rhombohedral Lu₂CSe (space group R3̄m) | rev-vdW-DF2 | enthalpy of formation -1.24 eV atom⁻¹
cubic silver hexafluoroantimonate (space group Fm3̄m) | PBE | enthalpy of formation -2.01 eV atom⁻¹
orthorhombic metaboric acid (space group Pna2₁) | r2SCAN+rVV10 | enthalpy of formation -2.02 eV atom⁻¹; vs expt.: HBO2 (phase not stated): formation enthalpy = -2.058 eV/atom (298.15 K)
anti-Ruddlesden–Popper Ba₄As₂O | r2SCANh | enthalpy of formation -1.80 eV atom⁻¹